crystal & symmetry & theory & remark & CBM effective mass [m0] \\
\hline
trigonal RhLi2O2F & P-3m1, no. 164 & r2SCAN meta-GGA & - & 1.38 \\
tetragonal MoCs2F5 & P4/mmm, no. 123 & r2SCAN+D3(BJ)-ATM & not the ground state & 0.76 \\
cubic TaK3Te4 & I-43m, no. 217 & SCAN+rVV10 & - & 0.78 \\
rhombohedral CuLuO2 & R-3m, no. 166 & r2SCAN meta-GGA & - & 0.68 \\